First-principles data

r2SCAN+rVV10 gives a polar orthorhombic Hf$_{0.5}$Zr$_{0.5}$O$_2$(111) thin film (space group Pca2_1) with rhodium (111) top and bottom electrodes shorted together (6 cation planes thick, ordered alloy, fcc Rh strained to fit the film, abrupt single-domain model, polarization counted from cubic fluorite, with 1/2 O added for each outermost cation at its top interface, polarized away from the top interface, at the interface that the polarization points away from) (remark: not checked against measurements) an areal density of contacts from the film's O to the electrode's Rh of 19.9 per nm², a shortest length of contacts from the film's O to the electrode's Rh of 1.99 Å, a mean length of contacts from the film's O to the electrode's Rh of 2.08 Å, an areal density of contacts from the film's Hf to the electrode's Rh of 11.0 per nm², a shortest length of contacts from the film's Hf to the electrode's Rh of 3.08 Å and a mean length of contacts from the film's Hf to the electrode's Rh of 3.44 Å.